{"formula": "amorphous In-Zn mixed oxide with a molar In-to-Zn ratio of 1:1", "case": "In atom (bonded to 5 O; 3.88 Å from the defect) at an O vacancy (charge +2; the missing O was bonded to 2 In and 2 Zn; nearest metals In at 2.4 Å, In at 2.7 Å, Zn at 2.7 Å, Zn at 2.7 Å and Zn at 2.7 Å)", "xc": "HSE06 on r2SCAN geometries", "remark": "such values missed their lab check, which had only other elements; a learned potential made the glass", "nuclear quadrupole interaction constant C_Q(¹¹⁵In) [MHz]": 309}